transition-state theory on HSE06-D3(BJ)//r²SCAN+rVV10 predicts that the reaction RuCpEt(CO)2 → Ru(C5H5)Et(CO)* + CO (RuCpEt(CO)2 = dicarbonyl(cyclopentadienyl)(ethyl)ruthenium) on AlN(0001) slab in which three of every four top aluminum atoms carry NH2 and the fourth carries NH3 (1.00 nm² supercell, gas pressure 10 Pa) (remark: r2SCAN+rVV10 missed its lab check on sticking probabilities; a lower path may exist; the polar slab has an unscreened field) has a log10 of the net rate per site in s⁻¹ at 150 °C, for this reaction in the absence of competing ones of -18.7, a log10 of the net rate per site in s⁻¹ at 250 °C, for this reaction in the absence of competing ones of -15.1, a log10 of the net rate per site in s⁻¹ at 350 °C, for this reaction in the absence of competing ones of -12.7 and a log10 of the net rate per site in s⁻¹ at 450 °C, for this reaction in the absence of competing ones of -10.9.